Simulation summary

## RuMgEuH6 (space group F-43m)
r2SCAN results
density: 5.33 g/cm³
energy above competing phases: 39 meV/atom
cohesive energy: 3.19 eV/atom

## MnSr4O5 (space group Pmn2_1)
r2SCAN results
density: 4.97 g/cm³
energy above competing phases: 44 meV/atom
cohesive energy: 5.20 eV/atom

## Re2YSi2C (space group P4/mmm)
r2SCAN results
density: 9.82 g/cm³
cohesive energy: 6.42 eV/atom
states at Fermi level: 0.56 per eV per atom

## PdNiRbF5 (space group Pmmm)
r2SCAN+U results
density: 4.43 g/cm³

## LiBa2OsO6 (space group Fm-3m)
r2SCAN results
density: 7.09 g/cm³
cohesive energy: 5.31 eV/atom
states at Fermi level: 0.35 per eV per atom

## 2H-NbLiS2
r2SCAN results
density: 4.29 g/cm³
energy above competing phases: -61 meV/atom
cohesive energy: 4.98 eV/atom

## AlLuO3 (space group P6_3/mmc)
PBE results
density: 7.15 g/cm³
energy above competing phases: 73 meV/atom
cohesive energy: 6.60 eV/atom
measured: AlLuO3 (perovskite, Pnma): density 8.34 g/cm³ (single crystal)

## Cr3Ba3N8 (space group Cmm2)
r2SCAN results
density: 4.81 g/cm³
energy above competing phases: 201 meV/atom
cohesive energy: 4.59 eV/atom

## ordered Li4Sn0.5Si0.5 (space group P4/m)
r2SCAN results
density: 2.00 g/cm³
energy above competing phases: 22 meV/atom
cohesive energy: 2.36 eV/atom
states at Fermi level: 0.12 per eV per atom

## CoHfBC (space group P4/nmm)
r2SCAN results
density: 10.48 g/cm³
energy above competing phases: 58 meV/atom
cohesive energy: 6.85 eV/atom
states at Fermi level: 0.23 per eV per atom

## Fe2P2O7 (space group C2/m)
r2SCAN+U results
density: 3.88 g/cm³
energy above competing phases: 8 meV/atom

## PdNiO2 (space group R-3m)
r2SCAN results
density: 7.67 g/cm³
cohesive energy: 4.51 eV/atom
states at Fermi level: 0.385 per eV per atom